Q: What does MACE-MPA-0 (machine-learned potential) give for PtSrSi3 in I4mm (under 5 GPa)?
A: The lowest optical phonon at the zone centre (negative if imaginary) is 117.5 cm⁻¹.

Q: What does DFT-PBEsol give for Ca2O5I in C2?
A: The lowest optical phonon at the zone centre (negative if imaginary) is 148.5 cm⁻¹.

Q: What does MACE-MPA-0 (machine-learned potential) give for MgBa2S3 in Immm?
A: The lowest optical phonon at the zone centre (negative if imaginary) is -162.6 cm⁻¹.

Task: estimate the DFT-r2SCAN result for LuMg3 in Fm-3m.
Answer: lowest optical phonon at the zone centre (negative if imaginary) 162.0 cm⁻¹